Simulation summary

[r2SCAN] ScCo4Zn [F-43m, No. 216]: net magnetic moment μ = 0.98 μB per atom